crystal & functional & remark & rate per path of hopping along the step's foot (25 °C) [s⁻¹] & rate per path of hopping along the step's foot (100 °C) [s⁻¹] & rate per path of hopping along the step's foot (250 °C) [s⁻¹] & rate per path of hopping along the step's foot (400 °C) [s⁻¹] \\
\hline
stepped Rh(100) surface with a single Cr adatom at a close-packed step & transition-state theory on r2SCAN+rVV10 with PBEsol's prefactor & this method missed its lab check on barriers; the program warned about an electronic state; functionals disagree on its spin; the slab's magnetism may be an artefact & 40000 & 1.7e+06 & 1.3e+08 & 1.4e+09 \\